DFT results

ZrWNbC3 (P3m1) | revPBE (remark: doubtful: it includes the strain energy of another functional's geometry) | formation energy per atom: -0.49 eV per atom
CdHgSSe (R3m) | DFT-PBE | formation energy per atom: -0.41 eV per atom
Fe2Co5Ni (P4/mmm) | DFT-PBEsol | formation energy per atom: 0.03 eV per atom
Ca2GaGe (Amm2) | PET-OMAD-S (machine-learned potential) | formation energy per atom: -0.63 eV per atom
HgZnSe2 (P3m1) | PBE+D3 | formation energy per atom: -0.44 eV per atom
MgHgSeTe (R3m) | MACE-MPA-0 (machine-learned potential) | formation energy per atom: -0.64 eV per atom
antiperovskite Mn3GaC | DFT-PBE | formation energy per atom: -0.16 eV per atom
HfSnS4, ultrathin sheet | DFT-r2SCAN (remark: doubtful: it includes the strain energy of another functional's geometry) | formation energy per atom: -1.11 eV per atom
Ga2Pb (P-3m1) | LAK | formation energy per atom: 0.18 eV per atom
CrMoNi6 (Pmm2) | PET-OMat-S (machine-learned potential) | formation energy per atom: -0.05 eV per atom
AgCuSnBi (P3m1) | r2SCAN+rVV10 (remark: doubtful: it includes the strain energy of another functional's geometry) | formation energy per atom: 0.09 eV per atom
Cd2Zn5S6Se (R3m) | DFT-PBEsol (remark: doubtful: it includes the strain energy of another functional's geometry) | formation energy per atom: -0.70 eV per atom
TiSiO4 (P-421m) | MACE-MPA-0 (machine-learned potential) | formation energy per atom: -2.93 eV per atom
SrCo2Nb2O9 (Cmc21) | PBE+U | formation energy per atom: -2.42 eV per atom
LiBiS3 (R-3c) | DFT-PBE | formation energy per atom: -0.14 eV per atom
ZrTa2Co3B5 (P63/mmc) | DFT-PBE | formation energy per atom: -0.34 eV per atom
AgInSn (P3m1) | DFT-PBEsol | formation energy per atom: 0.03 eV per atom
KLiS2 (P3m1) | PET-OMat-S (machine-learned potential) | formation energy per atom: -0.81 eV per atom
Ga4P3Sb (Amm2) | SevenNet-l3i5 (machine-learned potential) | formation energy per atom: -0.30 eV per atom
InGaN2 (P3m1) | SevenNet-l3i5+D3(BJ) (machine-learned potential) | formation energy per atom: -0.25 eV per atom
AlB5N6 (Amm2) | PET-OMat-S+D3(BJ) (machine-learned potential) | formation energy per atom: -1.08 eV per atom
Y2Sc3N5 (R-3m) | SevenNet-l3i5 (machine-learned potential) | formation energy per atom: -1.82 eV per atom
ReSSe (P-6m2) | PBE+D3(BJ) | formation energy per atom: -0.23 eV per atom
CrH2 (Fm-3m) | DFT-PBE (remark: not the ground state; doubtful: it includes the strain energy of another functional's geometry) | formation energy per atom: 0.06 eV per atom